Crystal & System & Functional & Remark & Shortest bond from adsorbate H to surface Ir [Å] & I-H bond length within the adsorbate [Å] \\
\hline
HI(ads) on CH2CHCH2-precovered Ir(111) with a CH2CHCH2 areal density of 2.9 × 10^14 cm⁻² & supercell area of 1.03 nm² & rev-vdW-DF2 & an adsorbed state may be short-lived & 1.74 & 2.07 \\